Computed values

r²SCAN predicts that intermetallic Nb6VAu (Cmmm) has a bare plasma frequency ωpl of 4.09 eV, an rms electron group velocity at EF of 3.56 ×10⁵ m/s, a ρλ of 11.9 ×10⁻¹⁶ Ω m², a smallest principal plasma frequency of 3.37 eV, a maximum plasma frequency of 4.75 eV and a figure of merit ρλ along the optimal transport axis of 9.53 ×10⁻¹⁶ Ω m².